First-principles data

Q: What does DFT (r2SCAN) give for InN?
A: The total magnetic moment per atom is 0.00 μ_B/atom.

Q: What does r2SCANh give for Sr2FeAlO6 in P4/mmm (remark: the magnetic order is undecided)?
A: The total magnetic moment per atom is 0.39 μ_B/atom.